DFT results

Calculations on monoclinic Ag7Co3 in #12 with r2SCAN yield an avg. 1NN shell distance (Co site) of 2.681 Å.